Compound; System; Method; Remark; TS energy relative to separated reactants [eV]; Surface reaction barrier starting from the adsorbed state [eV]; Shift of the transition-state energy by the inhibitor, inhibited less uninhibited surface, each at its best site [eV]
amorphous HfO2 with 6.7 OH per nm²; "reaction O-H* + HfCpCl3 → O-HfCl3* + CpH (HfCpCl3 = trichloro(cyclopentadienyl)hafnium) at a full inhibitor layer of butanethiol (bound by BuSH + OH* → C4H9S* + H2O; 3.3 per nm²), 1.19 nm² cell"; HSE06-D3(BJ)//r2SCAN+rVV10; "not checked against measurements; an unconfirmed saddle; one patch of a glass that a learned potential made"; 0.80; 2.30; 2.10